At the HSE06 level, K₃P (P6₃/mmc) shows a computed band gap of 0.88 eV.
According to r2SCAN, Y₂PdGa (P2₁/m) has a computed band gap of 0.00 eV.
According to HSE06, Rb₃BiSe₃ (P2₁3) has a computed band gap of 2.89 eV.
According to HSE06, K2GeVF6 (P-1) has a computed band gap of 3.49 eV.
According to HSE06, Tl₃AgMn₂Cl₉ (P-3m1) has a computed band gap of 0.00 eV.
According to HSE06, KSb2O4H2Te2 (R-3) has a computed band gap of 0.98 eV.
At the HSE06 level, Zn₃PCl₃ (Pm) shows a computed band gap of 2.74 eV.
According to HSE06, PbFeCr₂F₈ (P-1) has a computed band gap of 2.92 eV.
According to r2SCAN, Ba₂PuO₅(OH) (P1) has a computed band gap of 1.93 eV.
At the HSE06 level, Cs4Pm3HoS8 (R-3m) (remark: 4f levels left out) shows a computed band gap of 2.97 eV.
At the HSE06 level, SrZnF4 (I4/mcm) shows a computed band gap of 6.89 eV.
According to HSE06, Sr₆Co₄O₁₃ (C2/m) has a computed band gap of 1.90 eV.
At the HSE06 level, Tl₂AgUS₄ (P2/m) shows a computed band gap of 0.84 eV.
At the HSE06 level, Cs₂SrP₂O₆ (R-3m) shows a computed band gap of 6.37 eV.
According to HSE06, Ba5Gd8Zn4O21 (I4/m) has a computed band gap of 4.74 eV.
According to r2SCAN+rVV10, C₂₆H₄₀FeN₂O₂ (P-1) has a computed band gap of 3.16 eV.